K₆MnTe₄ in #186, V_{Te}× (7-fold site), 44-atom cell / DFT-PBEsol / calculated largest energy gap near the Fermi level: 1.017 eV / calculated E_LUMO − E_HOMO: 0.118 eV
Ag₅Al₆InTi₄ in #69 / MACE-MPA-0 (machine-learned potential) / transverse acoustic velocity vT in polycrystalline form: 2.969 km s⁻¹ / Debye temperature from elastic wave velocities: 385.1 K
SnTaO3 in C2, (100) surface, 7.7 Å film / hybrid DFT (HSE06) (remark: doubtful: it includes the strain energy of another functional's geometry) / surface energy σ: 0.71 J m-2
Ni₈V (110) surface in #139, 10.4 Å film / DFT (r2SCAN) / calculated band gap: 0.00 eV
Hf2ZrNbS8 in P-3m1, Se substituting for S (site 1 of 4), 1 in 24 / rVV10 / electronic DOS in a window of about ±0.4 eV centered on the Fermi energy: 0.249 states/eV per atom
NaAg2Cl3 in I4/mmm / hybrid DFT (HSE06) / calculated band gap: 2.89 eV
ZrS₂ (zirconium disulfide) in #166, ultrathin sheet, 4 layers / DFT (LDA) / calculated direct gap Eg,dir: 1.498 eV
Al₃CoPt₂ in #123 / DFT-PBEsol / average volume per atom: 13.3 Å³/atom
Al₃InLa₂Pd₄ in #21, Pd_{Al}× (4-fold site), 30-atom cell / HSEsol / electronic DOS in a window of about ±0.4 eV centered on the Fermi energy: 0.536 states/eV per atom
CuGa₂LaPt₄ in #166, Zn_{Ga}, 1 in 8 / PET-MAD-S 1.6 (machine-learned potential) / substitution energy E_sub: 0.45 eV
GaAs in P42/mnm, (100) surface, 13.8 Å film / hybrid DFT (HSE06) / mean nearest-neighbour (NN) spacing: 2.430 Å / height difference between the highest and lowest nuclei in the film: 11.81 Å / closest atom–atom distance: 2.377 Å
Sb₂SeTe₂ in #62, Seᵢ×, 40-atom cell, from the pure elements / PBEsol+D3(BJ) (remark: doubtful: it includes the strain energy of another functional's geometry) / defect formation enthalpy ΔHf: 0.11 eV
Mg2Pd5Ag5 in C2/m / EAM (force field) (remark: doubtful: it relaxed to a cell whose proportions differ from the given one's by over 8%) / GH: 27.91 GPa / VRH Young's modulus: 76.68 GPa / highest zone-center phonon frequency of the computed cell: 310.2 cm⁻¹ / νH: 0.374 / polycrystalline longitudinal sound velocity: 3.866 km s⁻¹ / transverse acoustic velocity vT in polycrystalline form: 1.735 km s⁻¹
BiSiTe₃, Si_{Bi}× in a sheet, 30-atom cell / HISS / ionisation energy: 5.28 eV
LaNbSi3 in P63/mmc, Sr substituting for La, 1 in 6 / HISS / electronic DOS in a window of about ±0.4 eV centered on the Fermi energy: 0.317 states/eV per atom
K2RuBr6 in C2/m, neutral K vacancy, 36-atom cell / LC-ωPBE / total spin magnetic moment of the cell: 9 μ_B / largest single-site spin moment (m_max): 2.137 μ_B
K4CdBi2 in R-3m, (11-20) surface, 15.2 Å film / N12-SX / ionisation energy: 2.97 eV
Sr4ZnIn in P4/mmm, (110) surface, 8.4 Å film / SevenNet-0 (machine-learned potential) / surface energy σ: 0.27 J m-2
AuPt (100) surface in #65, 5.6 Å film / PET-MAD-S 1.6 (machine-learned potential) / surface energy σ: 1.93 J m-2
AuO₈RbS₂ in #2, V_{O}× (site 2 of 4), 36-atom cell, from the pure elements / DFT-PBEsol / defect formation enthalpy ΔHf: 1.52 eV
CaHSbZn in #160, Sn_{Sb}, 12.5% Sn / Hartree-Fock (remark: doubtful: a missing or small moment may come from starting with too little spin, or none) / total spin magnetic moment of the cell: 0.000 μ_B / largest single-site spin moment (m_max): 0.000 μ_B
Mo₇W₅ in #12, Mn_{W} (next to 6 Mo and 2 W), 1 in 15 / PET-OMat-S (machine-learned potential) / substitution energy E_sub: 0.58 eV
CCuNb₂ MAX phase, V_{Nb}×, 32-atom cell, from the pure elements / r2SCAN+D3(BJ)-ATM / defect formation enthalpy ΔHf: 3.61 eV
Ga₅In₃S₃Se₅ in #156, P_{Se} (site 5 of 5), 1 in 15 / r2SCAN+D3(BJ) / substitution energy E_sub: 2.14 eV
CrZn₄, film, in (110) orientation,, about 13 Å thick ({210} on the underlying cubic axes), with Ag for the outermost Zn / DFT (r2SCAN) (remark: doubtful: the result may have an error that comes from the set-up or the analysis) / largest single-site spin moment (m_max): 3.809 μ_B
AgGe₂Sr₂ in #12 / DFT (r2SCAN) / electronic DOS in a window of about ±0.4 eV centered on the Fermi energy: 0.369 states/eV per atom
CdCu₂Yb₅ in #69, Ta_{Yb} (3-fold site), 1 in 20 / DFT (r2SCAN) (remark: doubtful: it includes the strain energy of another functional's geometry) / substitution energy E_sub: 2.87 eV
BiSb3S3Te3, sheet / MS0 / conduction band minimum below the vacuum level: 4.52 eV
CoFeNi₂ (10-10) surface in #164, 8.5 Å film / PBEsol+DMFT / largest persistent d-electron local moment in the paramagnet: 2.459 μ_B / largest equal-time local magnetic moment of any d shell: 2.719 μ_B
Nb₄SiZn (101) surface in #124, 3.9 Å film / DFT (r2SCAN) / electronic DOS in a window of about ±0.2 eV centered on the Fermi energy: 0.675 states/eV per atom
Ga₂InP₂Sb in #8, V_{Ga}× (next to 2 P and 2 Sb), 36-atom cell / DFT-PBEsol (remark: doubtful) / total spin magnetic moment of the cell: 0.203 μ_B / largest single-site spin moment (m_max): 0.039 μ_B
LuO₃Y in #8, Ti_{Lu} (site 2 of 3), 1 in 6 / PET-OMat-S (machine-learned potential) / substitution energy E_sub: 2.58 eV